First-principles data

1. NaInTe2 (I4/mcm): r2SCAN+rVV10 density 5.29 g/cm³, cohesive energy 2.93 eV/atom
2. SrSn2Se4 (Ama2): r²SCAN density 4.98 g/cm³, energy above competing phases 22 meV/atom, cohesive energy 3.60 eV/atom; vs measured: SrSn2Se4 (orthorhombic): density 5.245 g/cm³ (X-ray density)
3. LaPd3Ga2 (P6mm): r²SCAN density 9.00 g/cm³, energy above competing phases 4 meV/atom, cohesive energy 4.49 eV/atom, states at Fermi level 0.46 per eV per atom
4. U2Os3Ga (P63/mmc): r²SCAN density 17.74 g/cm³, energy above competing phases 23 meV/atom, cohesive energy 6.60 eV/atom, states at Fermi level 1.12 per eV per atom
5. Pr2O2Se (Amm2): r²SCAN density 6.07 g/cm³, energy above competing phases 42 meV/atom; vs measured: Pr2O2Se (hexagonal, P-3m1): density 6.65 g/cm³
6. CsGaAs (P-6m2): r²SCAN density 4.65 g/cm³, energy above competing phases 231 meV/atom, cohesive energy 2.46 eV/atom, states at Fermi level 0.50 per eV per atom
7. Bi2MoO6 (Fmm2): r2SCAN+rVV10 density 8.24 g/cm³, energy above competing phases 15 meV/atom, cohesive energy 4.92 eV/atom; vs measured: Bi2MoO6 (γ, Pca21): density 8.26 g/cm³ (observed density)
8. CuSnTaS5 (P2_1/m): r2SCAN+rVV10 density 5.20 g/cm³, energy above competing phases 37 meV/atom, cohesive energy 4.65 eV/atom
9. LiTiO(BO3) (Pnma): r²SCAN density 3.23 g/cm³, cohesive energy 6.24 eV/atom
10. Na3TiOF5 (P2_1): r²SCAN density 3.03 g/cm³, energy above competing phases 2 meV/atom, cohesive energy 4.75 eV/atom
11. IrSbTe (P2_13): r2SCAN+rVV10 density 11.06 g/cm³, energy above competing phases -100 meV/atom, cohesive energy 4.78 eV/atom; vs measured: density 11.2 g/cm³ (pyrite type, 298 K, ordered, X-ray density)
12. Mg2AgIn (Fm-3m): r²SCAN density 5.58 g/cm³, cohesive energy 2.31 eV/atom, states at Fermi level 0.302 per eV per atom
13. In2S3 (P-3m1): optB86b-vdW density 4.42 g/cm³, energy above competing phases 28 meV/atom; vs measured: In2S3 (β, I41/amd): density 4.61 g/cm³
14. Sr2Sb (I4/mmm): r2SCAN+rVV10 density 4.42 g/cm³, energy above competing phases 31 meV/atom, cohesive energy 3.27 eV/atom, states at Fermi level 0.27 per eV per atom
15. Tl4Al3Ge3O12Cl (P3): r²SCAN density 5.42 g/cm³, energy above competing phases 31 meV/atom, cohesive energy 4.92 eV/atom
16. MgNiAl2 (Cmcm): r²SCAN density 3.66 g/cm³, energy above competing phases 39 meV/atom, cohesive energy 3.76 eV/atom, states at Fermi level 0.33 per eV per atom
17. Ba3BiBr3 (Pm-3m): r2SCAN+rVV10 density 4.58 g/cm³, energy above competing phases 89 meV/atom, cohesive energy 3.96 eV/atom
18. Zr2NbIn (P4/mmm): r²SCAN density 7.60 g/cm³, states at Fermi level 0.873 per eV per atom
19. Na6CdTe4 (P-42m): r2SCAN+rVV10 density 3.55 g/cm³, energy above competing phases 66 meV/atom, cohesive energy 2.59 eV/atom
20. SnF2 (P4212): r²SCAN density 4.16 g/cm³, cohesive energy 4.00 eV/atom; vs measured: SnF2 (C2/c): cohesive energy 3.81 eV per atom (heats of formation); SnF2 (monoclinic, C2/c): density 4.85 g/cm³
21. Cs3AgO2 (P42/mnm): r²SCAN density 5.12 g/cm³, energy above competing phases 16 meV/atom, cohesive energy 2.79 eV/atom
22. LiRhPd2Bi2 (P-3m1): PBE density 10.86 g/cm³, energy above competing phases 87 meV/atom, cohesive energy 3.56 eV/atom, states at Fermi level 0.53 per eV per atom
23. Zr3Ga (Pm-3m): r²SCAN density 6.96 g/cm³, energy above competing phases 47 meV/atom, states at Fermi level 0.65 per eV per atom
24. cubic perovskite RbPbF3: r2SCAN+rVV10 density 5.35 g/cm³, energy above competing phases 86 meV/atom, cohesive energy 3.97 eV/atom
25. Hg3In2Te5Br2 (Amm2): r2SCAN+rVV10 density 6.52 g/cm³, cohesive energy 2.33 eV/atom
26. Zr3Rh4 (R-3): r²SCAN density 9.55 g/cm³, energy above competing phases -8 meV/atom, cohesive energy 6.42 eV/atom, states at Fermi level 0.61 per eV per atom
27. HCl (Cmc21): r2SCAN+rVV10 density 1.68 g/cm³, energy above competing phases -526 meV/atom, cohesive energy 2.46 eV/atom; vs measured: density 1.507 g/cm³ (rhombic, 81 K)
28. TlZrS2 (R-3m): PBEsol density 6.62 g/cm³, states at Fermi level 0.49 per eV per atom
29. RbBrCl2 (Pnma): r2SCAN+rVV10 density 3.26 g/cm³, energy above competing phases -69 meV/atom, cohesive energy 2.53 eV/atom
30. AcCBr (C2/m): r2SCAN+rVV10 density 6.44 g/cm³, energy above competing phases 6 meV/atom, cohesive energy 5.60 eV/atom, states at Fermi level 0.36 per eV per atom
31. ThSb2 (P4/nmm): LDA density 9.38 g/cm³, states at Fermi level 0.35 per eV per atom
32. CaTl2P2 (P6_3/mmc): r²SCAN density 6.47 g/cm³, energy above competing phases 115 meV/atom, cohesive energy 3.06 eV/atom, states at Fermi level 0.04 per eV per atom